Calculations on Sr2OTe [P4/nmm, #129] with MGGAC yield a hole effective mass (harmonic mean over directions) of 0.824 m₀ and a median optical excitation energy of 6.693 eV.
With EAM (force field), we obtain for Ag3Cu5 [P2/m, #10] ((001)-plane biaxial strain: +1.5%) a cell volume per atom of 14.3 Å³ per atom.
Calculations on Cd5Sn2S7 [C2/m, #12] (at 2 gigapascals) with r²SCAN yield a median optical excitation energy of 3.460 eV.
With r²SCAN, we obtain for HfIr2VO8 [C222, #21] a cell volume per atom of 12.2 Å³ per atom.
Calculations on NaGaSTe [Ima2, #46] (at 4.5 gigapascals) with HISS+SOC yield a computed band gap of 2.24 eV.
Calculations on CaFeNiSi2 [I-4m2, #119] with HSE06 yield a ΔHf of -0.30 eV/atom.
Calculations on AgCu [P4/mmm, #123] with PBEsol yield a density of electronic states g(E) within roughly 0.2 eV on either side of the Fermi level of 0.284 states/eV per atom.
With r²SCAN, we obtain for HgScAu [P63/mmc, #194] a bulk modulus of 101 GPa.